Task: estimate the ωB97M-V/SMD//B3LYP-D4 result for the aqueous oxidation of the Ge-H bond of GeH(GeH3)2-H (a cluster model of germanium) by HO2⁻ (4 further explicit waters, etchant at 1 mol/L, one-step oxidation) (remark: this method missed its lab check; the change with temperature is unreliable; B3LYP-D4 and ωB97M-V disagree, so the saddle may be misplaced; probably too high, as this functional overestimates saddles with a long O-O bond; ωB97M-V's barriers for Ge and SiGe are far above those from measured etch rates).
Answer: Gibbs energy barrier at 80 °C (largest rise from the reactants or any minimum reached first) 140.2 kJ/mol and log10 of the Eyring rate per bond in s⁻¹ (80 °C, 1 mol/L of etchant) -7.9

Q: What does DFT (LDA) give for perovskite-structured SrTiO3 ((001) epi film fully strained to LaNiO3, SG I4cm, pc axes a ≤ b) (remark: the same calculation in r2SCAN+rVV10 missed its lab check; the cell is polar, so this may be a frozen ferroelectric's response; r2SCAN+rVV10 missed a lab check of how strain shifts anatase's soft mode; omits the quantum motion that keeps real SrTiO3 non-polar)?
A: The soft-mode frequency along a is 155 cm-1, the soft-mode frequency along b is 155 cm-1, the soft-mode frequency along c is 165 cm-1, the soft-mode share of the ionic permittivity along a is 0.14, the soft-mode share of the ionic permittivity along b is 0.14 and the soft-mode share of the ionic permittivity along c is 0.56.

Task: estimate the a collision-limit estimate on CCSD(T)//PBE0-D3(BJ) result for the gas-phase reaction ZrCl3(hmds) → ZrCl3 + hmds (hmds: bis(trimethylsilyl)amido) (remark: not checked against measurements).
Answer: log10 of an upper bound on the high-pressure rate constant in s⁻¹ (200 °C) -30.0, log10 of an upper bound on the high-pressure rate constant in s⁻¹ (300 °C) -21.2 and log10 of an upper bound on the high-pressure rate constant in s⁻¹ (400 °C) -15.0

Q: What does transition-state theory on r2SCAN+rVV10 give for the reaction CoCp2 → C10H9Co* + H* (by C-H scission; CoCp2 = bis(cyclopentadienyl)cobalt) at a full inhibitor layer of aniline (bound by aniline → C6H6N* + ½ H2; 2.0 per nm²) on bare Co(0001) (1.47 nm² cell, gas at 10 Pa) (remark: not checked against measurements; an unconfirmed saddle; its electronic state is in doubt; the inhibitors move aside, over an unknown barrier; with estimated vibrations)?
A: The log10 of the reverse rate constant in s⁻¹ (250 °C) is -1.2.

Q: What does DFT (r2SCAN) give for a free-standing (110) slab, 0.62 nm thick, of CoSi (space group P213) (slab of 12 atomic layers with two silicon-terminated surfaces, each cleaved 0.58 Å above the subsurface Co/Si layer) (remark: magnetic here, unlike the bulk, perhaps spuriously; functionals differ widely on its moments)?
A: The largest atomic magnetic moment is 1.06 μB, the lowest atomic magnetic moment (negative if opposed to the largest) is -0.02 μB and the net sum of the atomic magnetic moments (per 16-atom cell) is 4.44 μB.

Q: What does HSE06 on r2SCAN geometries give for cleavage through a sheet of interstitial H in the (10-10) plane of AlN (space group P63mc) (wurtzite structure, 3.24 H per nm² or 1 per 2 primitive cells of the plane, neutral cell, cut between atomic planes 1.79 Å apart, with Al and N outermost on both sides) (remark: not checked against measurements; may depend on the slab's thickness)?
A: The change in the relaxed work of separation per H atom (its segregation energy from the crystal to the new surface, negative if it embrittles) is -3.27 eV, the relative change in the relaxed work of separation (from the pure crystal's) is -36.3 % and the relaxed work of separation (both faces together) is 2.97 J/m².

Task: estimate the DFT (r2SCAN) result for polar o-ZrO2 with 18.8% of the cations replaced by Tm and 4.69% of the O sites left vacant as compensation (fully relaxed, single Zr26Tm6O61 SQS) (remark: the polar phase is strongly distorted).
Answer: mean static permittivity (at fixed strain) 29.5, static permittivity along the long axis a (at fixed strain) 23.9, static permittivity along b (at fixed strain) 27.0 and static permittivity along the polar axis c (at fixed strain) 37.5

Q: What does harmonic transition-state theory on r2SCAN+rVV10//rev-vdW-DF2 give for Mo(C6H6)(CO)3* → Mo(CO)3* + C6H6* on Mo(110) (remark: the same calculation in rev-vdW-DF2 missed its lab check on barriers; it probably has a faster way to split; only an estimate, as no saddle converged)?
A: The log10 of the forward rate constant in s⁻¹ (200 °C) is 2.4, the log10 of the forward rate constant in s⁻¹ (300 °C) is 4.5, the log10 of the forward rate constant in s⁻¹ (400 °C) is 5.9, the log10 of the backward rate constant in s⁻¹ (300 °C, per site at unit coverages) is -5.1 and the log10 of the reaction probability per collision from the gas (300 °C) is 0.0.

Task: estimate the ωB97M-V//r2SCAN+rVV10 result for TiCl4 adsorbate on a bare m-ZrO2(-111) slab (molecular adsorption, coverage 0.75 nm⁻²) (remark: not checked against measurements).
Answer: adsorption energy (negative if bound) -3.29 eV

Q: What does HSE06 ΔSCF on r2SCAN geometries give for the N(O) defect in rhombohedral LaAlO3 (space group R-3c) (charge +3, atom: Al with 4 O at 1.72 to 1.96 Å and 1 N at 1.83 Å, 1.8 Å from the defect) (remark: such values missed their lab check, which had only other elements)?
A: The core-level Al 2p binding-energy shift (relative to the perfect crystal) is 0.24 eV.

Q: What does DFT (r2SCAN) give for the O interstitial at the (110) twin boundary of MnP-type NiSi (1.47 solute atoms/nm²) (remark: not checked against measurements)?
A: The segregation energy from the same sort of site in bulk NiSi (negative if bound) (most stable site) is -0.76 eV.

Task: estimate the ωB97X-D3(BJ) result for the reactant complex of the gas-phase ligand exchange Pt(acac)2 + BH3 → PtH(acac) + BH2OC(CH3)(CHC(CH3)(O)) (singlet; acac: acetylacetonate).
Answer: B-O distance (bond that the reaction forms) 3.21 Å and B-O Mayer bond order (bond that the reaction forms) 0.00

Task: estimate the r2SCAN on r2SCAN+rVV10 geometries result for a surface Al atom (bonded to 5 O; 1.6 Å below the adsorbate-free surface's top heavy atom) beside reacted NbCl5 (split into Cl4Nb (on Al and O) and Cl (on Al)) on pristine α-Al2O3(0001) (adsorbed at a surface density of 0.73 × 10¹⁴ per cm²) (remark: other products may be lower).
Answer: Bader charge of Al (ground state) 2.50 e and Bader charge of Al (with the core hole, counting its charge) 2.94 e

Q: What does rev-vdW-DF2 give for a 5-layer stack of BN in Ab Bc Cb Ac Ca stacking (stacking order: bottom → top, anions: uppercase) (remark: not checked against measurements)?
A: The lattice constant (fixed at the lone layer's) is 2.509 Å, the interlayer binding energy (per interface) is 21.22 meV/Å², the electrostatic potential step (vacuum above minus below) is -4.6 mV and the out-of-plane 2D polarization (positive upward) is -0.041 pC/m.

Q: What does rev-vdW-DF2//r2SCAN+rVV10 give for N2H4 on Si(100)-(2×1) with each dimer atom capped by a single Cl (molecular adsorption, coverage 0.85 nm⁻²) (remark: not checked against measurements)?
A: The adsorption energy (negative if bound) is -0.36 eV.

Task: estimate the r2SCAN+rVV10 result for zinc blende GaN with Y on 8.33% of the cation sites (stress-free, one quasi-random Ga44Y4N48 cell) (remark: not checked against measurements).
Answer: lattice constant a 4.551 Å